First-principles data

Calculations on lonsdaleite Si with GGA-PBEsol yield a lowest ω_opt(Γ) (< 0 if imaginary) of 94.27 cm-1.
With PET-OMat-S (machine-learned potential), we obtain for perovskite BaS3Zr (Pnma) (under biaxial strain of -4.5% in the (010) plane) an atomic volume of 24.3 Å³ per atom.
Calculations on CCr (Fm-3m) with DFT-LDA yield an atomic volume of 8.0 Å³ per atom.
With r²SCAN, we obtain for Cd3SSeTe (P3m1) an electron effective mass of 0.10 m_e.